First-principles data

Task: estimate the a collision-limit estimate on PBE0-D3(BJ) result for the gas-phase reaction InCl2(NEt2) → InCl2 + NEt2 (remark: not checked against measurements).
Answer: log10 of the upper limit to the high-pressure-limit rate constant (s⁻¹) at 200 °C -4.4, log10 of the upper limit to the high-pressure-limit rate constant (s⁻¹) at 300 °C -0.3 and log10 of the upper limit to the high-pressure-limit rate constant (s⁻¹) at 400 °C 2.7

Q: What does r2SCAN ΔSCF on r2SCAN+rVV10 geometries give for a Si atom (in ClSi; bonded to Cl, and to 3 Rh of the surface) of reacted SiH3Cl (split into ClSi (on Rh) and 3 × H (on Rh)) on bare Rh(111) (coverage 1.01 per nm²) (remark: its lab check passed, but had no case like this; other products may be lower)?
A: The Si 2p3/2 core-level binding energy relative to E_F (calibrated against one experimental peak) is 99.70 eV.

Task: estimate the RPBE at r2SCAN's lattice result for C on Si's site next to interstitial O in α-quartz SiO2 (P3221) (charge 0, C1 symmetry, local vibrational mode: the 3rd highest of 5, mainly a stretch of O-O, in a phonon gap) (remark: its lab check passed, but had no case like this).
Answer: harmonic vibrational frequency 916 cm⁻¹

Q: What does DFT (r2SCAN) give for an In atom (bonded to 6 O; to 5 O without the defect; 2.68 Å from the defect) at interstitial H (charge -1; as a hydroxyl; nearest metals Zn at 2.3 Å, Zn at 2.4 Å, In at 2.7 Å, Zn at 2.7 Å and Zn at 2.8 Å) in amorphous In-Zn oxide (In:Zn = 1:3) (remark: not checked against measurements; a learned potential made the glass; it may ionize in a larger cell; metals trap two of the electrons, and in HSE06 such forms are almost never as stable as charge +1; without the cell's charged background, about 0.2 eV higher per unit of positive charge; with the core hole its sign may differ)?
A: The In 1s XPS binding energy shift (initial-state approximation) referenced to the mean of all In sites in the defect-free film is -0.27 eV and the initial-state ΔBE(In 1s) vs. the same atom without the defect is -0.23 eV.